methylated a-SiO2 slab modeling SiOCH, bearing 2.8 Si-CH3 groups and 1.4 OH groups per nm², trimethoxy(phenyl)silane adsorbed, 1.45 nm² cell / HSE06-D3(BJ)//r2SCAN+rVV10 (remark: not checked against measurements; one patch of a glass that a learned potential made; the slab may have a lower form) / adsorption energy of the intact molecule, negative when bound -1.29 eV
Al(CH3)2Cl on Al-terminated θ-CuAl2(001) with 6.8 preadsorbed CH3 per nm², 1.46 nm² cell / optB88-vdW//rev-vdW-DF2 (remark: a rough estimate, and no saddle) / penetration energy of the molecule through the preadsorbed layer vs. gas phase 0.07 eV
R-type H-MoTe2 homobilayer with AbA BcB registry, sites lettered from the bottom, anions in capitals, in an applied vertical field D/ε0, positive upward, atoms held fixed, steps are vacuum above minus below, without the applied field's own drop / rev-vdW-DF2 (remark: not checked against measurements) / step in electrostatic potential at an applied E-field of 2 V nm⁻¹ 2499.1 mV
gas-phase ion-pair formation e⁻ + InMe2(AsH3) → InMe2⁻ + AsH3⁺ + e⁻ / ωB97M-V//ωB97X-D3(BJ) (remark: not checked against measurements) / thermochemical onset at 0 K 8.64 eV
SiCl3F* decomposition to SiCl2F* + Cl* on the Si termination of C49-TiSi2(021) in the a < c < b cell setting / harmonic transition-state theory on rev-vdW-DF2 (remark: this method missed its lab check on barriers; the saddle is mainly another motion than the bond's breaking) / log₁₀ of the forward rate constant k_f (s⁻¹) at 200 °C 6.7 / log₁₀ of the forward rate constant k_f (s⁻¹) at 300 °C 7.6 / log₁₀ of the forward rate constant k_f (s⁻¹) at 400 °C 8.3 / 300 °C reverse rate constant per site at unit coverages, log10(k/s⁻¹) -2.0 / log10 of the reactive sticking coefficient at 300 °C -5.8
cubic CdTe (space group F-43m, cubic), in tension along [110], other stresses relaxed / r2SCAN / relative change in volume ΔV/V_0 under 26.2% tensile strain -3.2 % / relative change in volume ΔV/V_0 under 27.5% tensile strain -4.5 %
clean TiN(100), reaction [C5H7O2]* + Ru(C6H6)(chd) → [C5H7O2]Ru(C6H6)* + chd (Ru(C6H6)(chd) = (benzene)(1,3-cyclohexadiene)ruthenium) at a full inhibitor layer of acetylacetone (enol) (bound by Hacac → C5H7O2* + ½ H2; 3.4 per nm²), 1.78 nm² cell, gas at 10 Pa / transition-state theory on r2SCAN+rVV10 (remark: not checked against measurements; from a constrained structure, not a true saddle; with estimated vibrations) / log10 of the fraction of impinging molecules that react at 250 °C -51.5
hafnon (HfO4Si), Sb_Hf defect / HSE06 (remark: a further charge may be stable; this method missed its lab check) / most positive thermodynamically stable charge state 1 e / lowest stable defect charge state -1 e
amorphous form of InGaZnO4, O atom (bonded to 1 In, 1 Ga and 1 Zn; 3.67 Å from the defect) at an O vacancy holding one H (charge -1; as H on metal; the missing O was bonded to 1 In, 2 Ga and 1 Zn; nearest metals Zn at 1.8 Å, Ga at 2.2 Å, Ga at 2.4 Å, In at 2.5 Å and Ga at 2.9 Å) / r2SCAN (remark: such values missed their lab check; a learned potential made the glass; it may ionize in a larger cell; metals trap two of the electrons, and in HSE06 such forms are almost never as stable as charge +1; includes a lasting rearrangement of the glass) / ¹⁷O quadrupole coupling constant (C_Q) 5.75 MHz / EFG asymmetry parameter η 0.13
interstitial H at the coincidence interface of Pnma NiSi(010) with two sheets of graphene, one solute atom per 1.13 nm², matched at 4:21 surface cells, rotated by 12.6°, graphene strained by 2.4% and 1% / RPBE+D4 (remark: not checked against measurements; an idealized interface, with no sites tried inside the graphene) / ground-state-site segregation energy from an interstitial site in bulk NiSi (negative if energetically favourable) -1.42 eV
gas-phase reaction Sn(nPr)4 → Sn(nPr)3 + nPr / a collision-limit estimate on ωB97M-V//PBE0-D3(BJ) (remark: not checked against measurements) / log10 of an upper bound on the high-pressure rate constant in s⁻¹ at 200 °C -9.3 / log10 of an upper bound on the high-pressure rate constant in s⁻¹ at 300 °C -3.8 / log10 of an upper bound on the high-pressure rate constant in s⁻¹ at 400 °C 0.0
reaction NH* + O* → OH* + N* on Si-terminated MnP-type RhSi(011) (axes b < a < c) / r2SCAN+rVV10//rev-vdW-DF2 (remark: not checked against measurements) / reaction energy for separately adsorbed reactants and products -0.50 eV
Si, Os_i defect, charge 0, spin 1, about Td symmetry, nucleus: Si with 4 Si at 2.35 to 2.39 Å and 1 Os at 2.71 Å, 2.71 Å from the atom with the most spin, mean of 6 alike / PBEsol on HSE06 geometries / integrated spin magnetization in the atom's Voronoi volume 0.025 electrons
amorphous multicomponent oxide with In, Ga and Zn cations in a mole ratio of 10:1:1, O atom (bonded to 3 In and 1 Zn; 3.32 Å from the defect) at an O vacancy holding one H (charge +1; as H on metal; the missing O was bonded to 2 In and 1 Ga; nearest metals Ga at 2.0 Å, In at 2.4 Å, In at 2.7 Å, In at 3.1 Å and In at 3.3 Å) / LAK on r2SCAN geometries (remark: such values missed their lab check; a learned potential made the glass) / ¹⁷O quadrupole coupling constant (C_Q) 1.98 MHz
orthorhombic N2OSi2 (space group Cmc2_1, orthorhombic), V_O-V_O pair, charge -1, spin 1/2, about Cs symmetry, nucleus: N with 3 Si at 1.72 to 1.76 Å, 1.76 Å from the atom with the most spin, mean of 2 alike / r2SCAN on HSE06 geometries (remark: in a test radical the isotropic part was over 25% off the all-electron value) / ¹⁴N isotropic hyperfine coupling constant 15.2 MHz / dipolar hyperfine coupling T of ¹⁴N (A∥ = A_iso + 2T) 0.89 MHz
wurtzite AlN (space group P63mc), interstitial H next to interstitial N, charge -1, spin 1/2, about Cs symmetry, nucleus: Al with 4 N at 1.78 to 1.89 Å, 3.33 Å from the atom with the most spin / DD-PBE0 on HSE06 geometries (remark: this charge is never the stable one; the isotropic part lacks core polarization) / a_iso(²⁷Al) -4.11 MHz / ²⁷Al anisotropic hyperfine constant b (A∥ = a + 2b) 1.95 MHz